Q: What does r²SCAN give for cubic niobium nitride (NbN) [Fm-3m, No. 225] (under a constant hydrostatic tension of 2 GPa, in tension along [111], other stresses relaxed, stress and strain counted from the hydrostatic state) (remark: in r2SCAN the structure is unstable, or nearly so, even before it's strained)?
A: The separation of the niobium–nitrogen neighbours most extended by the load at 57.5% applied tensile strain is 2.595 angstrom and the separation of the niobium–nitrogen neighbours most extended by the load at 60% applied tensile strain is 2.619 angstrom.

Task: estimate the PBEsol on r2SCAN+rVV10 geometries result for perovskite SrHfO3 with 2 Er for Hf and 1 O vacancy in 8 formula units (lowest arrangement found, stress-free, space group Pm, pseudocubic axes a ≤ b ≤ c) (remark: this method missed its lab check).
Answer: optical relative permittivity parallel to a 4.36, ε_∞ along b 4.31 and high-frequency dielectric constant along c 4.31